First-principles data

Formula	System	Functional	Remark	Result
hydroxylated m-HfO2(-111) with 2.3 terminal OH, 2.3 bridging OH and 2.3 H2O per nm²	reaction O-H* + Si2Cl6 → O-Si(SiCl3)Cl2* + HCl (first ligand exchange; SiCl3 = trichlorosilyl), lateral cell size 1.31 nm²	RPBE//r2SCAN+rVV10	not checked against measurements; other bonds change too	reaction energy (from the separated reactants to the separated products) 0.24 eV; reaction energy (from the separated reactants to the adsorbed products, before desorption) 0.29 eV; desorption energy of the gaseous product -0.05 eV
CHNH(ads) → HCN(ads) + H(ads) on Al/Cu-terminated θ-CuAl2(101)	-	RPBE//rev-vdW-DF2	not checked against measurements	reaction energy (each species adsorbed separately) 0.34 eV
RuO(ads) → Ru(ads) + O(ads) on mixed Al/Ru-terminated RuAl(110)	-	RPBE//rev-vdW-DF2	this method puts whole depositions too far uphill	reaction energy (each species adsorbed separately) -0.16 eV
x = 1.5 composition of a-SiOₓ modeled by Si44O66	reaction Si-Si + HCl → Si-Cl + H-Si of one molecule with one Si-Si bond, at one representative 2.33 Å bond, attacked Si coordinated to 3 O and 1 Si, leaving Si coordinated to 1 O and 3 Si at 104°, 108° and 114° to that bond	r2SCAN+rVV10	this method missed its lab check on reaction energies; the glass is a bond-switching model	reaction energy (from the free gas and the empty glass, negative if favourable) 0.10 eV
splitting of chemisorbed SiH3I into adsorbed SiH2I and a hydrogen adatom on Si-terminated Mo5Si3(110)	-	optB88-vdW//rev-vdW-DF2	not checked against measurements	reaction energy (each species adsorbed separately) -0.82 eV
elementary step SiHF* + * → SiF* + H* on Ir(100)	-	rev-vdW-DF2	not checked against measurements	reaction energy (each species adsorbed separately) -1.63 eV
the reaction Rh(acac)3* → Rh(CH3C(O)CHC(CH2)O)(acac)2* + H* on Rh(100)	acac: acetylacetonate	optB88-vdW//rev-vdW-DF2	this method puts whole depositions too far uphill	reaction energy (each species adsorbed separately) -1.81 eV
elementary step CH3CHOH* + * → CH3CHO* + H* on Pt(111)	-	r2SCAN+rVV10//rev-vdW-DF2	not checked against measurements	reaction energy (each species adsorbed separately) 0.17 eV
Ge(001)-(2×1), bare except at the reaction site	reaction Si2H5* → SiH2* + SiH3* (decomposition of an adsorbed fragment; the group's SiH3 moves to a surface Ge atom that is bonded to its site, and its Si atom bonds to a surface Ge atom that is bonded to its site) at neighbouring atoms of two dimers in one row (Ge-Si2H5 and Ge-H), lateral cell area of 2.56 nm²	r2SCAN+rVV10	not checked against measurements	reaction energy (to the product, at the best site found) -0.33 eV
reaction SiH3CH3* → CH3* + SiH3* on Si-terminated CoSi2(111) precovered with 1.8 PF3 per nm²	lateral cell area: 1.12 nm²	RPBE//rev-vdW-DF2	not checked against measurements	reaction energy (each species adsorbed separately) -0.30 eV
amorphous SiO2 with a surface OH density of 4.1 nm⁻²	reaction O-H* + O-PO(OMe)2* → (O)2PO(OMe)* + MeOH (later ligand exchange; following O-H* + PO(OMe)3 → O-PO(OMe)2* + MeOH; the grafted P is bonded to one O of the surface), lateral cell size 1.45 nm²	RPBE//r2SCAN+rVV10	not checked against measurements; one patch of a glass that a learned potential made	reaction energy (to the separated products) 0.40 eV; reaction energy (to the separated products, at the best site found) 0.30 eV; reaction energy (to the adsorbed products, before desorption) 0.38 eV; desorption energy of the gaseous product 0.02 eV
SiH2I2(a) → SiHI2(a) + H(a) on Si-terminated Mo3Si(110) predosed to a coverage of 5.9 I atoms/nm²	lateral cell area: 1.35 nm²	optB88-vdW//rev-vdW-DF2	not checked against measurements; the layer rearranges into a higher form than its reference, and a lower one may exist	reaction energy (each species adsorbed separately) 0.89 eV
reaction MoI4* + SiCl3* → MoI3* + SiCl3I* on Mo/Si-terminated tetragonal MoSi2(110)	-	r2SCAN+rVV10//rev-vdW-DF2	this method puts whole depositions too far uphill	reaction energy (each species adsorbed separately) 1.00 eV
loss of one Cl atom from adsorbed MoOCl4 to the Mo(110) surface, leaving MoOCl3* and Cl*, at an oxygen precoverage of 10.7 atoms per nm²	lateral cell area: 1.12 nm²	r2SCAN+rVV10//rev-vdW-DF2	this method puts whole depositions too far uphill; the layer rearranges into a higher form than its reference, and a lower one may exist; a pose with a barely broken bond is lower; an adsorbed state may be short-lived; it may split as it lands; a ligand has nearly left the adsorbed molecule; the layer has a lower arrangement that the search missed	reaction energy (each species adsorbed separately) -1.48 eV
reaction Ru(chd)(CO)3* + O* → Ru(chd)(CO)2* + CO2* on Ru(10-15)	chd: 1,3-cyclohexadiene	optB88-vdW//rev-vdW-DF2	this method puts whole depositions too far uphill	reaction energy (each species adsorbed separately) -0.31 eV
the reaction Al(CH3O)(CH3)2* → Al(CH3)2* + CH3O* on Al-terminated D023-ZrAl3(110)	-	RPBE//rev-vdW-DF2	this method puts whole depositions too far uphill	reaction energy (each species adsorbed separately) 0.09 eV
clean InAs(110)	reaction CBr4(g) → CBr3* + Br* (dissociative adsorption; CBr3 goes to the In atom and Br to the As atom) at two bonded surface atoms (bare In and bare As), 1.57 nm² cell	RPBE//r2SCAN+rVV10	not checked against measurements; other bonds change too	reaction energy (from the separated reactants to the product) 0.45 eV
otherwise hydrogen-covered silicon (001)-(2×1) surface with SB steps in the rebonded configuration	reaction CH3* + H* → CH4(g) (recombinative desorption) at the two atoms of the upper terrace's last dimer (Si-CH3 and Si-H), lateral cell area of 4.73 nm²	HSE06-D3(BJ)//r2SCAN+rVV10	not checked against measurements; a bare dimer is flat rather than buckled in some state	reaction energy (to the separated products) 1.85 eV; reaction energy (to the adsorbed products, before desorption) 1.67 eV; desorption energy of the gaseous product 0.17 eV
the reaction SiHCl3* → SiHCl2* + Cl* on Si-terminated NbSi2(10-12) precovered with 7.8 CH3 per nm²	1.53 nm² cell	RPBE//rev-vdW-DF2	not checked against measurements; the surface itself rearranges; may include a further rebuilding of the surface	reaction energy (each species adsorbed separately) 0.71 eV
splitting of chemisorbed CH2OH into adsorbed HCHO and a hydrogen adatom on Al-terminated NiAl(100)	-	optB88-vdW//rev-vdW-DF2	not checked against measurements	reaction energy (each species adsorbed separately) -1.05 eV
clean cobalt (0001) surface	reaction ZnEt2 → ZnEt* + Et* (dissociative adsorption), lateral cell area of 0.84 nm²	RPBE//r2SCAN+rVV10	not checked against measurements	reaction energy (from the separated reactants to the product) -0.56 eV
(0001) surface of β-Si3N4 with 6.0 NH2 nm⁻² and 6.0 NH nm⁻²	etch step (*N)SiF3 + HCl(g) + H2O(g) → *NH + H2O(g) + SiClF3(g) (HCl breaking the last Si-N back bond, with H2O as the proton's relay; once the site has reacted with 2 HF; the site also has a dative bond), A = 1.50 nm² per surface cell	r2SCAN+rVV10	not checked against measurements; other bonds change too; the by-product is still bonded; the reference surface relaxed to a lower form	reaction energy (from the separated reactants to the adsorbed products, before desorption) -1.37 eV; desorption energy of both gaseous products 1.37 eV